First-principles data

Crystal & Symmetry & Case & Theory & Result \\
\hline
Ge1 Li1 Zn1 & P-6m2 & (0001) face, another cut & DFT-r2SCAN & E$_{surf}$ 0.55 J m-2 \\
WNiB2 & Pmma & (111) surface, no spin & DFT-r2SCAN & vacuum work function 4.97 eV \\
calcium peroxide & Pa-3 & - & TASK & calculated bandgap 4.72 eV \\
Ga4 Sn1 Te9 & P4 & temperature: 600, bands: hse06, carriers: electrons, doping: 19 & strained cells' levels (r2SCAN, without spin-orbit coupling) & deformation potential Ξ of the conduction band 1.0 eV \\
Co4 Fe3 & I4/mmm & - & DFT-r2SCAN & net spin moment 2.28 μB/atom \\
β-tellurium trioxide & - & - & DFT-r2SCAN & net spin moment 0.00 μB/atom \\
Mg1 P8 Te1 & P2$_{1}$/m & - & r2SCAN+rVV10 & mean atomic volume 23.2 A^3/atom \\
Ag1 Cs3 I2 Mg1 Se2 & I-4m2 & (107) face & DFT-r2SCAN & E$_{surf}$ 0.22 J m-2 \\